First-principles data

When indium aluminum arsenide (In6AlAs7) (space group R3m) is calculated with r2SCAN, the volume per atom is 28 A^3/atom.
When Zn2Ge2Bi3As (space group C2) is calculated with HSEsol+SOC, the volume per atom is 28 A^3/atom.
When ZrNbV4 intermetallic (space group F-43m) is calculated with r2SCAN, the volume per atom is 16 A^3/atom.
We ran revTPSS on B3P2Sb (space group P3m1) ((0001) biaxial strain, ε = -0.75%) and found that its volume per atom is 13 A^3/atom.
When barium strontium lead selenide (BaSr2Pb3Se6) (space group C2/m) is calculated with PET-MAD-S 1.6 (machine-learned potential), the volume per atom is 31 A^3/atom.
When magnesium tungsten sulfide (MgWS4) (space group P2/c) is calculated with PBEsol, the volume per atom is 20 A^3/atom.
When In4AlGaP2As4 (space group Cm) is calculated with PET-MAD-S 1.6+D3(BJ) (machine-learned potential), the volume per atom is 25 A^3/atom.
When lead chromium fluoride (PbCrF6) (space group R-3m) is calculated with SOGGA11 (remark: doubtful: it relaxed to a cell whose proportions differ from the given one's by over 8%), the volume per atom is 18 A^3/atom.
When NdInOSe2 (space group P4/nmm) is calculated with PET-OMat-S (machine-learned potential), the volume per atom is 23 A^3/atom.
We ran r²SCAN+rVV10 on Ti3Au2NiGaAl2 (space group Amm2) and found that its volume per atom is 15 A^3/atom.
When Sr2Si3Ge (space group Pmm2) is calculated with PET-OMat-S (machine-learned potential), the volume per atom is 24 A^3/atom.
We ran optB88-vdW on lanthanum gold silicide (La2AuSi) (space group Pmmm) and found that its volume per atom is 26 A^3/atom.